HSE06 predicts that Fe$_{Ge}$ in dibarium germanate (Ba$_{2}$GeO$_{4}$) (P2$_{1}$/c, No. 14) has a transition level above valence band (-1/-2) of 5.10 eV and a transition level below conduction band (-1/-2) of 0.72 eV.
r²SCAN predicts that AsCo$_{2}$LaN (112) (Cmcm, No. 63) (top layer Co, then As) has a moment within spheres of topmost atoms (Co) of 1.55 μB.
r²SCAN predicts that the (Al$_{Zn}$ + Cl$_{Te}$) complex in zinc-blende ZnTe (remark: the host may rearrange around Al_Zn–Cl_Te(0); Al_Zn–Cl_Te can rearrange into a lower defect) has a transition level above valence band (+2/0) of 1.04 eV.
HSE06 gives N$_{Te}$ in pyrite-type magnesium ditelluride (Pa-3, No. 205) a transition level above valence band (0/-1) of 0.05 eV and a transition level below conduction band (0/-1) of 1.77 eV.